compound & space group & system & theory & result \\
\hline
Cr3Si-type Nb3Rh & - & Mn at the Nb position, 1 out of 24 & hybrid DFT (HSE06) & electronic density of states near the Fermi level (within about 0.4 eV) 0.537 states/eV per atom; spin polarisation of the electronic states near the Fermi level 5.76 %; largest local spin magnetic moment μ_spin 4.164 μB \\
L12 Ni3Sn & Pm-3m & - & hybrid DFT (HSE06) & electronic density of states near the Fermi level (within about 0.4 eV) 0.526 states/eV per atom \\
Nb2Fe & No. 140 & - & hybrid DFT (HSE06) & electronic density of states near the Fermi level (within about 0.4 eV) 0.712 states/eV per atom \\
Y4SbAsSe2 & No. 10 & W at the Sb position, 1 out of 4 & r2SCAN+SOC & electronic density of states near the Fermi level (within about 0.4 eV) 0.419 states/eV per atom \\